Simulation summary

(CH3)2NNH2* to N(CH3)2* + NH2* conversion on a cymene-precovered Ru(0001) surface (0.6 cymene per nm²) (1.59 nm² cell, cymene: p-cymene) was studied in optB88-vdW//rev-vdW-DF2 (remark: the same calculation in rev-vdW-DF2 missed its lab check on clean surfaces' barriers; the clean surface's cell may differ in width), where its change in transition-state energy from the clean surface, with both energies relative to the gas equals 0.23 eV.
Within r2SCAN+rVV10//rev-vdW-DF2, MoO2I2* + H* → MoO2I* + HI* on Mo(321) (10.8 H/nm² precoverage) (A = 1.11 nm²) (remark: the same calculation in rev-vdW-DF2 missed its lab check on clean surfaces' barriers; the layer rearranges into a higher form than its reference, and a lower one may exist; the path's real top is probably higher; only an estimate, as no saddle converged; the clean surface's value is doubtful) is found to have a change in transition-state energy from the clean surface, with both energies relative to the gas of 2.38 eV.
the reaction Rh(acac)(CO)2* → Rh(CH3C(O)CHC(CH2)O)(CO)2* + H* on Rh(211) precovered with 5.6 Al per nm² (1.78 nm² cell, acac: acetylacetonate) was studied in rev-vdW-DF2 (remark: this method missed its lab check on clean surfaces' barriers; the clean surface's value is doubtful; it binds differently on the clean surface), where its change in transition-state energy from the clean surface, with both energies relative to the gas equals -0.71 eV.